Q: What does PBEsol give for CGeTa₂ (R3m)?
A: The lowest Γ-point phonon frequency excluding acoustic modes (imaginary reported as negative) is 152.7 cm-1.

Q: What does LDA give for GeMoSi (I4mm)?
A: The lowest Γ-point phonon frequency excluding acoustic modes (imaginary reported as negative) is 204.0 cm-1.

Task: estimate the r²SCAN result for In4As2NP (Cm) (at 0.5 GPa).
Answer: lowest Γ-point phonon frequency excluding acoustic modes (imaginary reported as negative) 36.00 cm-1

Task: estimate the HSE06 result for AlAsHgSeTe₃ (P1).
Answer: lowest Γ-point phonon frequency excluding acoustic modes (imaginary reported as negative) 31.65 cm-1

Q: What does PET-OMat-S (machine-learned potential) give for BiCoIn₂Sn (P3m1)?
A: The lowest Γ-point phonon frequency excluding acoustic modes (imaginary reported as negative) is 43.73 cm-1.

Q: What does PET-OMat-S (machine-learned potential) give for SnPb3STeSe2 (Pmm2) (+2% uniaxial strain along [100])?
A: The lowest Γ-point phonon frequency excluding acoustic modes (imaginary reported as negative) is -41.81 cm-1.

Q: What does SG4 give for Al₂CuW (P4/mmm)?
A: The lowest Γ-point phonon frequency excluding acoustic modes (imaginary reported as negative) is 93.81 cm-1.

Task: estimate the BLYP+D3(BJ) result for CsNa₂NbO₄ (I4̄2m).
Answer: lowest Γ-point phonon frequency excluding acoustic modes (imaginary reported as negative) 93.40 cm-1, ε_∞ (isotropic average) 2.966, long-wavelength index of refraction (isotropic average) 1.722 and optical birefringence (extraordinary minus ordinary) 0.015

Q: What does PBEsol give for RaAuSeF (P4/nmm)?
A: The lowest Γ-point phonon frequency excluding acoustic modes (imaginary reported as negative) is -53.68 cm-1.

Task: estimate the MACE-MPA-0 (machine-learned potential) result for CdHgSSe (R3m).
Answer: lowest Γ-point phonon frequency excluding acoustic modes (imaginary reported as negative) 22.08 cm-1

Task: estimate the PET-OMat-S (machine-learned potential) result for Mg₆SeTe₅ (R3) (+3% biaxial strain parallel to (101̄0)).
Answer: lowest Γ-point phonon frequency excluding acoustic modes (imaginary reported as negative) 42.54 cm-1

Task: estimate the HSE06 result for BaMgSe₂ (P6₃/mmc).
Answer: lowest Γ-point phonon frequency excluding acoustic modes (imaginary reported as negative) 47.04 cm-1

Task: estimate the r²SCAN result for AsB₂N (I4̄2d).
Answer: lowest Γ-point phonon frequency excluding acoustic modes (imaginary reported as negative) 267.1 cm-1, mean κ_lat (T = 300 K) 80.37 W m-1 K-1, κ_L perpendicular to c at room temperature 80.76 W m-1 K-1, κ_ph ∥ c at room temperature 79.60 W m-1 K-1 and mean phonon thermal conductivity κ_ph at room temperature, excluding phonon-isotope scattering 81.79 W m-1 K-1

Q: What does PBEsol give for ScHfZr3 (Cm) (+1.6% biaxial strain in the (001) plane)?
A: The lowest Γ-point phonon frequency excluding acoustic modes (imaginary reported as negative) is 90.76 cm-1.

Task: estimate the PBEsol result for N₆Zn (C2).
Answer: lowest Γ-point phonon frequency excluding acoustic modes (imaginary reported as negative) 54.28 cm-1, ε_∞ (isotropic average) 3.071 and long-wavelength index of refraction (isotropic average) 1.752

Task: estimate the EAM (force field) result for CoCu (Amm2).
Answer: lowest Γ-point phonon frequency excluding acoustic modes (imaginary reported as negative) 119.3 cm-1

Task: estimate the PET-OMAD-S (machine-learned potential) result for AlGa₂Zr₆ (P6̄2m).
Answer: lowest Γ-point phonon frequency excluding acoustic modes (imaginary reported as negative) 71.76 cm-1

Task: estimate the r²SCAN result for AsGaIn₃P₃ (Cm) ((001) biaxial strain, ε_∥ = +2.4%, ε_⊥ = 0).
Answer: lowest Γ-point phonon frequency excluding acoustic modes (imaginary reported as negative) 55.61 cm-1

Task: estimate the HSE06 result for RhSrZn (P6̄m2).
Answer: lowest Γ-point phonon frequency excluding acoustic modes (imaginary reported as negative) 103.1 cm-1

Task: estimate the HSE06 result for MoSi₂V₃ (Cmmm).
Answer: lowest Γ-point phonon frequency excluding acoustic modes (imaginary reported as negative) 169.4 cm-1

Task: estimate the PBEsol result for HfO₈TiZr₂ (I4̄2m) (+1% biaxial strain parallel to (001)).
Answer: lowest Γ-point phonon frequency excluding acoustic modes (imaginary reported as negative) 94.53 cm-1

Task: estimate the PET-OMAD-S (machine-learned potential) result for monoclinic WO3 (P21/c) (at 5 GPa).
Answer: lowest Γ-point phonon frequency excluding acoustic modes (imaginary reported as negative) 40.45 cm-1

Task: estimate the PET-MAD-S 1.6 (machine-learned potential) result for HgPb₅Se₃Te₃ (P3m1).
Answer: lowest Γ-point phonon frequency excluding acoustic modes (imaginary reported as negative) 19.94 cm-1

Q: What does PBEsol give for Sr4Ga6O12Te (I-43m) (on the lattice of Sr4Al6O12Te)?
A: The lowest Γ-point phonon frequency excluding acoustic modes (imaginary reported as negative) is -65.87 cm-1.

Q: What does PET-MAD-S 1.6 (machine-learned potential) give for Sc2YAl2N5 (R-3m)?
A: The lowest Γ-point phonon frequency excluding acoustic modes (imaginary reported as negative) is 103.7 cm-1 and the κ_L perpendicular to c at room temperature is 8.810 W m-1 K-1.

Task: estimate the rVV10 result for Ga₅In₃S₃Se₅ (P3m1) ((0001) biaxial strain, ε_∥ = +1.5%, ε_⊥ = 0).
Answer: lowest Γ-point phonon frequency excluding acoustic modes (imaginary reported as negative) 12.34 cm-1

Task: estimate the HSE06 result for MnPZn (P4/nmm) (remark: doubtful: it relaxed to a cell whose proportions differ from the given one's by over 8%).
Answer: lowest Γ-point phonon frequency excluding acoustic modes (imaginary reported as negative) 61.41 cm-1

Q: What does HSE06 give for SnSi3 (Cm) (+3% biaxial strain in the (001) plane, other dimensions held)?
A: The lowest Γ-point phonon frequency excluding acoustic modes (imaginary reported as negative) is 68.86 cm-1.

Task: estimate the r²SCAN+rVV10 result for Ba₂O₆PbZr (I4/m).
Answer: lowest Γ-point phonon frequency excluding acoustic modes (imaginary reported as negative) 24.14 cm-1

Task: estimate the HSE12s result for BaMgAg2V2O8 (P-3) (+2.25% uniaxial strain along [1-100]).
Answer: lowest Γ-point phonon frequency excluding acoustic modes (imaginary reported as negative) 42.69 cm-1

Q: What does HSE06 give for CuPdAs (P4/nmm)?
A: The lowest Γ-point phonon frequency excluding acoustic modes (imaginary reported as negative) is 54.82 cm-1.

Task: estimate the PET-OMat-S+D3(BJ) (machine-learned potential) result for HgZn2SSe2 (Imm2).
Answer: lowest Γ-point phonon frequency excluding acoustic modes (imaginary reported as negative) 30.57 cm-1, mean κ_lat (T = 300 K) 2.231 W m-1 K-1 and mean phonon thermal conductivity κ_ph at room temperature, excluding phonon-isotope scattering 2.266 W m-1 K-1